Simulation summary

GLLB-SC gives chalcostibite-type CuSbSe2 (-1.5% biaxial strain in the (001) plane) a mean electron effective mass of 0.48 electron masses. PBE+D3 gives Ca5ZnO6 in P-6m2 (-1.5% biaxial strain in the (0001) plane) a mean electron effective mass of 0.49 electron masses. r2SCAN gives ordered AlP0.8As0.2 in I-4 (-3% biaxial strain in the (001) plane, other dimensions held) a mean electron effective mass of 0.31 electron masses. PBE gives In2GeSiO7 in Cm a mean electron effective mass of 0.30 electron masses. PBE gives Ge5Si9 in C2 (-0.8% biaxial strain in the (001) plane) a mean electron effective mass of 0.28 electron masses. PBEsol predicts that Ba2AlTaO6 in P4/mmm (remark: doubtful) has a mean electron effective mass of 0.41 electron masses. PBEsol predicts that a 2D slab of BiSbSeTe2 (-1.5% uniaxial strain along a shortest lattice vector) has a mean electron effective mass of 0.09 electron masses. GLLB-SC predicts that spinel CdY2Se4 in Fd-3m (+1.5% shear strain between [110] and [001]) has a mean electron effective mass of 0.20 electron masses.